DFT results

Q: What does DFT-r2SCAN give for S hopping between interstitial positions in InGaZnO4 (space group P2/m) (with its cations ordered, path: the lowest for long-range travel along one line, charge 0) (remark: not checked against measurements)?
A: The activation barrier for hopping is 0.51 eV.

Task: estimate the transition-state theory on rev-vdW-DF2//r2SCAN+rVV10 result for the etch step (*Si)2(*SiH)SiF + HF(g) → (*Si)2SiF2 + *SiH2 (HF breaking the Si-Si dimer bond; biaxially strained by -2%) on mono-H-terminated Si(100)-(2×1) (one H bonded to each dimer atom) (1.14 nm^2 surface supercell) (remark: r2SCAN+rVV10 missed its lab check on barriers).
Answer: log10 of the reaction rate per free site (s⁻¹) from the gas at 1 Torr and 25 °C -14.4, log10 of the reaction rate per free site (s⁻¹) from the gas at 1 Torr and 250 °C -6.8, log10 of the reaction rate per free site (s⁻¹) from the gas at 1 Torr and 600 °C -2.7, log10 of the unimolecular rate constant in s⁻¹ at 25 °C, adsorbed state to transition state -9.7, log10 of the unimolecular rate constant in s⁻¹ at 250 °C, adsorbed state to transition state -0.2 and log10 of the unimolecular rate constant in s⁻¹ at 600 °C, adsorbed state to transition state 4.9

Q: What does r2SCAN+rVV10 give for wurtzite AlN with Y on 41.7% of the cation sites (stress-free, one quasi-random Al28Y20N48 cell)?
A: The longitudinal wave velocity along the c axis at constant electric displacement is 7.49 km/s.

Q: What does r2SCAN+rVV10 give for the reaction RuCp2 → C10H9Ru* + H* (by C-H scission, with the H going to the surface's N; RuCp2 = bis(cyclopentadienyl)ruthenium) at a full inhibitor layer of acetylacetone (enol) (bound by Hacac → C5H7O2* + ½ H2; 3.4 per nm²), less one molecule per cell, on bare TiN(100) (1.78 nm² cell)?
A: The Bader charge of the reacting Ti atom at the transition state is 1.91 e, the Bader charge of the reacting N atom at the transition state is -1.70 e, the Bader charge of the reacting C atom at the transition state is -0.43 e and the Bader charge of the reacting H atom at the transition state is 0.37 e.

Q: What does r2SCAN+rVV10 give for NF3 adsorbate on a hydroxylated TiO2(001) anatase surface with a terminal OH coverage of 4.7 per nm² (adsorbed as the whole molecule, 0.78 per square nanometre) (remark: the real surface's reconstruction is left out; at best metastable, as a reacted form is lower in r2SCAN+rVV10)?
A: The sum of the net atomic Bader charges over the adsorbate is -0.02 e and the shift in the local vacuum level above the surface upon adsorption is -0.02 eV.

Q: What does DFT (LDA) give for Zn-doped wurtzite Al0.67Sc0.33N with 6.25% cation substitution and compensating N vacancies on 2.08% of N sites (cell and ions relaxed to zero stress, one Al29Sc16Zn3N47 SQS cell, single ferroelectric domain) (remark: the same calculation in r2SCAN+rVV10 missed its lab check)?
A: The piezoelectric strain constant d33 is 33.2 pm/V, the piezoelectric strain constant d31 is -11.8 pm/V, the piezoelectric strain constant d15 is -3.1 pm/V and the substrate-clamped piezoelectric response d33,f along c is 15.79 pm/V.

Task: estimate the transition-state theory on HSE06-D3(BJ)//r2SCAN+rVV10 result for the reaction O-H* + Ru(tmm)(CO)3 → O-Ru(CO)3(tmm·H)* (Ru(tmm)(CO)3 = tricarbonyl(trimethylenemethane)ruthenium) at a full inhibitor layer of butylphosphonic acid (bound by BuPO3H2 + OH* → PC4H10O3* + H2O; 5.4 per nm²), less one molecule per cell, on amorphous Al2O3 with 7.2 OH/nm² (1.11 nm² slab cell, gas phase at 10 Pa) (remark: not checked against measurements; from a constrained structure, not a true saddle; one patch of a glass that a learned potential made; the final products' energy is unknown; the reference layer relaxed to a lower form; the slab has a lower form; with estimated vibrations).
Answer: log10 of the net rate per site in s⁻¹ at 150 °C, ignoring competing reactions -82.0, log10 of the net rate per site in s⁻¹ at 250 °C, ignoring competing reactions -66.7 and log10 of the net rate per site in s⁻¹ at 350 °C, ignoring competing reactions -56.2

Q: What does HSE06 ΔSCF on r2SCAN+rVV10 geometries give for a surface O atom (bonded to H and Si, and to Al of the adsorbate; donating an H bond to O; 0.2 Å below the adsorbate-free surface's top heavy atom) beside intact adsorbed Al2Me6 on hydroxylated α-cristobalite SiO2(101) (single silanols, 4.9 OH/nm²) (0.61 nm⁻² coverage) (remark: its lab check passed, but had no case like this; partly dissociated, with a bond stretched by over 18%)?
A: The O 1s binding energy (referenced to the vacuum level of the adsorbate-free surface, calibrated to one measured line) is 539.45 eV and the O 1s binding energy shift relative to the substrate peak is 1.50 eV.

Q: What does ωB97M-V//ωB97X-D3(BJ) give for gaseous MoEtCl (name: chloro(ethyl)molybdenum) (remark: not checked against measurements)?
A: The vertical IE is 7.77 eV, the adiabatic ionization energy (AIE) is 7.62 eV, the vertical electron affinity EA_v is 0.69 eV, the adiabatic electron affinity (rearranged anion) is 1.06 eV and the VDE of the anion after isomerisation is 2.26 eV.

Task: estimate the transition-state theory on ωB97M-V//r2SCAN+rVV10 result for the reaction [I]* + HfCp(NMe2)3 → NMe2* + [I]Hf(C5H5)(NMe2)2 (HfCp(NMe2)3 = (cyclopentadienyl)tris(dimethylamido)hafnium) at a full inhibitor layer of iodoethane (bound by EtI → C2H5* + I*; 1.7 per nm²) on amorphous HfO2 with 6.7 OH/nm² (1.19 nm² slab cell, gas phase at 10 Pa) (remark: not checked against measurements; from a constrained structure, not a true saddle; one patch of a glass that a learned potential made; other bonds change too; with estimated vibrations).
Answer: log10 of the net rate per site in s⁻¹ at 150 °C, ignoring competing reactions -7.8, log10 of the net rate per site in s⁻¹ at 250 °C, ignoring competing reactions -7.7 and log10 of the net rate per site in s⁻¹ at 350 °C, ignoring competing reactions -7.6

Q: What does r2SCAN+rVV10//rev-vdW-DF2 give for Al(Me-amd)Cl2/Al3Sc(111) (Al/Sc termination) (Me-amd: N,N'-dimethylacetamidinate) (remark: the same calculation in rev-vdW-DF2 missed its lab check; a pose with a barely broken bond is lower; some starts fell apart, so it may be short-lived)?
A: The adsorption energy E_ads (negative = bound) is -1.46 eV and the formation energy referenced to solid Al and gas-phase CH4, NH3, HCl and H2 is -0.07 eV.

Task: estimate the r2SCAN+rVV10 on rescaled rev-vdW-DF2 geometries result for one molybdenum atom incorporated on the rhodium sublattice of RhAl at 4.3 Å below the Al/Rh-terminated (110) face (remark: the same calculation in rev-vdW-DF2 missed its lab check on pure metals).
Answer: substitution energy of Mo for Rh relative to bulk Mo and bulk Rh 2.86 eV

Task: estimate the RPBE//rev-vdW-DF2 result for the reaction CuO(iPr-amd)* → Cu(iPr-amd)* + O* on Cu(111) (iPr-amd: N,N'-diisopropylacetamidinate) (remark: this method puts whole depositions too far uphill).
Answer: ΔE_r (each adsorbed species calculated separately) 0.29 eV

Q: What does rev-vdW-DF2 give for the reaction Rh(cod)(Cp)* → Rh(cyclo[CCHCHCHCH])(cod)* + H* on Rh(111) precovered with 5.1 H per nm² (1.57 nm² cell, cod: 1,5-cyclooctadiene) (remark: this method missed its lab check on clean surfaces' barriers; the barrier may be too high, as the path starts above the reactants' lowest state; any barrier to entering the layer is left out)?
A: The transition-state energy referenced to the vapour-phase reactant is -1.00 eV.

Q: What does r2SCAN-D4/SMD//B3LYP-D4 with 12 explicit outer waters give for the aqueous equilibrium [Cu(C2HO4)(H2O)5]⁺ ⇌ [Cu(C2O4)(H2O)4] + H2O + H⁺ (ligand, in any protonation state: oxalate) (remark: the same calculation in ωB97M-V/SMD missed its lab check; the method's mean absolute error on like measurements is 2.6 log units)?
A: The pK_a at 25 °C is -6.2.

Q: What does ωB97M-V//r2SCAN+rVV10 give for the reaction O-H* + Ru(chd)(CO)3 → O-Ru(CO)3(chd·H)* (Ru(chd)(CO)3 = tricarbonyl(1,3-cyclohexadiene)ruthenium) on amorphous Ta2O5 with 4.7 OH per nm² (1.27 nm² cell) (remark: not checked against measurements; one patch of a glass that a learned potential made; other bonds change too; the slab has a lower form)?
A: The ΔE, separated reactants → adsorbed products is -0.75 eV.

Q: What does DFT-r2SCAN give for a molecule of O2 occupying an interstice in an amorphous oxide of In and Ga in the atomic ratio 1:1 (charge -2, as a peroxide ion, with O bonded to Ga at 2.00 Å, In at 2.32 Å, and O bonded to Ga at 2.10 Å, In at 2.31 Å, In at 2.53 Å) (remark: a learned potential made the glass)?
A: The O–O bond distance is 1.473 Å, the highest harmonic vibrational frequency of the defect atoms (host fixed) is 876 cm-1 and the mean q_Bader of that O is -0.71 e.

Q: What does PBE0-D3(BJ)//ωB97X-D3(BJ) give for the product adduct of the vapor-phase abstraction step TaBr5 + SiH3 → TaBr4 + SiH3Br (spin-1/2 state) (remark: not checked against measurements; strong spin-orbit coupling is left out)?
A: The enthalpy relative to the separated reactants at 298 K is -126.3 kJ mol⁻¹.

Q: What does DD-RSH-CAM give for a H_i center in AlSb (remark: spin-orbit coupling matters here, and is left out; this method missed its lab check)?
A: The E(+/-) - E_VBM is 0.67 eV and the E_CBM - E(+/-) is 1.12 eV.

Task: estimate the r2SCAN (VASP) result for In on Si's site at the stacking fault (4,1) on (0001) in SiC (space group P63mc) (4H polytype, Zhdanov notation read toward the Si face, charge state -1, relative to its bulk h site on the lower-energy side of the polar fault) (remark: not checked against measurements; uncertain by about 0.005 eV from the potential step across the fault).
Answer: relative energy of the site with local cubic stacking 0.3 Å from the fault midplane on the cation-face side 0.027 eV, site energy at 2.2 Å from the fault center toward the anion face (cubic stacking) 0.097 eV, relative energy of the site with local hexagonal stacking 2.8 Å from the fault midplane on the cation-face side -0.069 eV, site energy at 4.7 Å from the fault center toward the anion face (cubic stacking) 0.114 eV and site energy at 9.8 Å from the fault center toward the anion face (cubic stacking) 0.106 eV

Task: estimate the r2SCAN+rVV10//rev-vdW-DF2 result for the surface reaction Ru(CH2CHCHCH2)(ads) + O(ads) → Ru(CH2CHCCH2)(ads) + OH(ads) on Ru(10-15) (remark: this method puts whole depositions too far uphill).
Answer: ΔE_r (each adsorbed species calculated separately) 0.52 eV

Task: estimate the ωB97M-V//ωB97X-D3(BJ) result for gas-phase formation of the bare W⁺ ion via e⁻ + W(PF3) → W⁺ + PF3 + 2e⁻ (remark: not checked against measurements; a ground state's spin is unsure).
Answer: minimum energy thermochemically required for the reaction at 0 K 8.36 eV

Q: What does DFT-r2SCAN give for a free-standing 0.75 nm diameter [100] nanowire of TiSi2 (space group Fddd) (a < b < c setting, 15 atoms per wire unit cell, composition Ti5Si10, T = 300 K, transport along the wire axis) (remark: not checked against measurements; partly reconstructed from the ideal cut)?
A: The ballistic conductance for a Fermi level shift of -0.2 eV is 2.55 G₀, the ballistic conductance for a Fermi level shift of -0.1 eV is 2.39 G₀, the ballistic conductance for a Fermi level shift of +0.1 eV is 1.43 G₀ and the ballistic conductance for a Fermi level shift of +0.2 eV is 1.29 G₀.

Q: What does r2SCAN+rVV10//rev-vdW-DF2 give for the (112) surface of NbAl3 (space group I4/mmm) (axes: 3.8 × 3.8 × 8.6 Å) (remark: not checked against measurements)?
A: The E_vac − E_F is 4.37 eV.